According to r2SCAN+rVV10, C13H11FO4 [P-1, no. 2] has a shear modulus of 6.3 GPa, a Young's modulus of 16.4 GPa, a Poisson ratio of 0.30, a density of 1.53 g/cm³, a hydrostatic bulk modulus of 12.1 GPa and a universal anisotropy index of 4.7.
At the r2SCAN+rVV10 level, Ba2CdCl6 [P2_1/c, no. 14] shows a mean Bader basin volume (Ba) of 25.9 Å³, a mean Bader basin volume (Cd) of 15.5 Å³ and a mean Bader basin volume (Cl) of 31.1 Å³.
According to r²SCAN, Zr3Ti2Zn [P4/mmm] has a bulk modulus of 96 GPa.
According to r²SCAN, LaCo2Zn3 [Pmma, no. 51] has a plasma frequency of 2.11 eV, a rms Fermi velocity of 2.52 ×10⁵ m/s, a resistivity times mean free path of 31.7 ×10⁻¹⁶ Ω m², a lowest plasma frequency of 1.76 eV, a highest plasma frequency of 2.65 eV and a resistivity times mean free path along best axis of 23.5 ×10⁻¹⁶ Ω m².